| compound | symmetry | system | functional | remark | result |
|---|---|---|---|---|---|
| zirconium monocarbide | Fm-3m | under [100] uniaxial tensile stress | r²SCAN | past the first instability in r2SCAN | dilatation at 10% applied strain in tension 6.7 %; dilatation at 12.5% applied strain in tension 8.5 %; dilatation at 15% applied strain in tension 10.3 %; dilatation at 17.5% applied strain in tension 12.2 %; dilatation at 20% applied strain in tension 14.2 %; dilatation at 22.5% applied strain in tension 16.2 % |
| WSe2 | P63/mmc | 2H polytype, in shear on (0001) along [1-100], other stresses relaxed | r²SCAN+rVV10 | - | shear-induced dilatation at 1.4% shear strain 0.0 %; shear-induced dilatation at 2.4% shear strain 0.1 %; shear-induced dilatation at 3% shear strain 0.2 %; shear-induced dilatation at 3.5% shear strain 0.3 %; shear-induced dilatation at 4.4% shear strain 0.4 %; shear-induced dilatation at 5.2% shear strain 0.6 % |